Ag1 Cu3 In1 in Cm, monoclinic | r²SCAN | formation energy: 0.05 eV/atom
Mg4 S2 Se2 Te1 Zn1 in Cm, monoclinic | r2SCAN+D4 | electron effective mass: 0.22 m_e
Ga1 In2 N6 Sc3 in P3m1, trigonal, +2.25% shear strain between [1-100] and [0001] | r²SCAN | lowest optical phonon at the zone centre (negative if imaginary): 57.41 cm⁻¹ | mean electronic relative permittivity: 6.262 | long-wavelength refractive index (mean over directions): 2.502
As1 Ti1 Zr1 in I4/mmm, tetragonal, at 10 GPa | PBEsol (remark: without LO-TO splitting) | highest zone-center phonon: 380 cm-1
Ge1 Li2 S3 in Cc, monoclinic | PBEsol | bulk modulus: 36 GPa
ilmenite-type NaMnCl$_3$, +1.5% biaxial strain in the (11-20) plane | LDA | magnetic moment: 1.00 μB/atom
Nb2Cu in Fmmm | PBEsol | volume: 15.5 Å³/atom
Be2 Bi1 Sb3 Si2 in C2, monoclinic | r²SCAN | volume: 25.2 Å³/atom
MoCuAl in P4/nmm | MACE-MPA-0 (machine-learned potential) (remark: without LO-TO splitting) | highest zone-center phonon: 277 cm-1
Al2 N1 P1 in R3m, rhombohedral | revPBE0 | calculated band gap: 1.02 eV
InGa4Bi5 in I-4m2 | r2SCAN+SOC | volume: 33.8 Å³/atom
La1 P1 Zn1 in Cmcm, orthorhombic | HSE06 | density of states within about 0.4 eV of the Fermi level: 0.279 states/eV per atom
Ti4AgSiN2 in P-6m2 | PBEsol | lowest optical phonon at the zone centre (negative if imaginary): 86.43 cm⁻¹ | resistivity from phonons at 300 K (in the basal plane): 21.36 μΩ cm | resistivity from phonons at 300 K (along c): 79.35 μΩ cm | electron-phonon coupling constant λ: 0.312 | electrons' mean free path at 300 K: 6.559 nm
Cl2 K1 in I4/mmm, tetragonal | PBEsol (remark: without LO-TO splitting) | highest zone-center phonon: 373 cm-1
Ge3P4 in Fd-3m | r²SCAN (remark: doubtful) | formation energy: 0.27 eV/atom
Ga1 In3 S3 Se3 in R3, rhombohedral | LDA | volume: 22.2 Å³/atom